According to r²SCAN+U, for one domain at 0 K, tetragonal CoBa2Si2O7 [No. 113] has an absolute value of the piezoelectric charge constant d_33 along the c axis of 0.0 pC/N.
At the r²SCAN+U level, Cu6Mn9O20 [P-1] shows a formation enthalpy of -1.57 eV atom⁻¹.
At the DFT (r2SCAN) level, Mg2Ni2Sn [Immm] shows a net magnetization of 0.00 Bohr magnetons per atom.
According to DFT (r2SCAN), monoclinic Mn6MgO12 [No. 9] has a formation enthalpy of -2.13 eV atom⁻¹.
At the r²SCAN with the coupling to phonons level, D022 Ni3Nb shows an electronic specific heat coefficient γ calculated with r2SCAN of 4.26 mJ/(mol K²).
At the r²SCAN+rVV10 level, tetragonal Ga2Ca3O6 [No. 139] shows a G of 55 GPa and a modulus of elasticity in tension of 146 GPa.
According to DFT (r2SCAN), orthorhombic ZnHf4N2 [No. 63] has a formation enthalpy of -1.24 eV atom⁻¹.
According to DFT (r2SCAN), hexagonal Pt3Pd2Sm [No. 191] (remark: 4f moments left out) has a net magnetization of 0.00 Bohr magnetons per atom.